* cubic ordered Al0.25In0.75P in P-43m: GGA-PBEsol (remark: doubtful) total (electronic + ionic) dielectric constant 13.1
* orthorhombic ordered InTe0.5S0.5 in Fmmm, +2% isotropic strain within the (010) plane: SevenNet-l3i5 (machine-learned potential) cell volume per atom 31.4 A^3/atom
* hexagonal manganese phosphide (MnP) in P63/mmc: GGA-PBEsol (remark: not the ground state) ρ_calc 5.988 g/cc, avg. NN distance r_NN 2.285 Å, a-axis lattice constant 3.181 Å, lattice constant c 5.436 Å, P-site bond length averaged over the 6 nearest neighbours 2.285 Å; vs measured: MnP (Pnma): density 5.776 g/cm³ (X-ray)
* trigonal tellurium, -4.5% axial strain along [1-100] at fixed cross-section: PBE+D3(BJ) avg. NN distance r_NN 2.919 Å, shortest Te–X distance (X in the first shell) 2.918 Å, maximum distance from Te to its first-shell neighbors 2.919 Å
* rhombohedral zinc scandium aluminum oxide ZnScAlO4 in R3m: MACE-MPA-0+D3(BJ) (machine-learned potential) (remark: without LO-TO splitting) highest phonon wavenumber at q = 0 (without LO–TO splitting) 751 cm-1
* orthorhombic Ru-Ir compound Ru2Ir in Immm: GGA-PBE ΔE_f 0.00 eV/atom
* monoclinic indium gallium oxide InGaO3 in Cm, +1% axial strain in the [001] direction: PBE0@PBE computed lowest direct bandgap 3.571 eV; vs measured: unstrained InGaO3 (β-Ga2O3 type, C2/m): band gap 3.3 eV (approximate)
* cubic PbTiO3 in Pm-3m, at 12 GPa: PET-OMat-S (machine-learned potential) lowest Γ-point phonon frequency excluding acoustic modes (imaginary reported as negative) -112.9 cm-1
* orthorhombic nickel(II) sulfide (NiS) in Cmc21: GGA-PBE DOS near E_F (about ±0.4 eV) 0.991 states/eV per atom
* RuO4 in C2/c, at 2 GPa: LDA hole effective mass m_h* harmonically averaged over directions 1.514 m_0
* tetragonal Ti2CN in P4/mmm, +0.8% axial strain in the [100] direction: GFN1-xTB (tight binding) cell volume per atom 9.5 A^3/atom
* SnBiSbTe4, nanosheet, +3% in-plane biaxial strain: WC ionization potential 5.20 eV